DFT results

1. clean α-Al2O3(0001) slab, surface Al atom (bonded to 3 O, and to C of the adsorbate; 0.4 Å above the adsorbate-free surface's top heavy atom) beside reacted GaEt3 (split into C4H10Ga (on Al and O) and C2H5 (on Al)), areal coverage of 0.73 per square nanometer: r²SCAN ΔSCF on r²SCAN+rVV10 geometries (remark: its lab check passed, but had no case like this; its calibration, in a metal, may not carry over; other products may be lower) Al 2p3/2 core ionization energy (relative to the vacuum level of the surface with no adsorbate, calibrated using one experimental peak) 78.61 eV